Calculated properties

Within r2SCAN+rVV10, the reaction Al-O + NH3 → Al-NH2 + H-O of one molecule with one Al-O bond in amorphous Al2O3 (at one 1.91 Å bond picked as typical, with the attacked Al bonded to 5 O, and the leaving O to 4 Al at angles of 91°, 92° and 156° to the bond, in the product) (remark: a learned potential made the glass; other bonds change too; the attacked bond doesn't fully break) is found to have an attacked-Al Bader charge of 2.50 e, a Bader charge of the leaving oxygen of -1.54 e, a QTAIM charge of the molecule's N atom of -1.58 e and a net Bader charge on the transferring H of 0.62 e.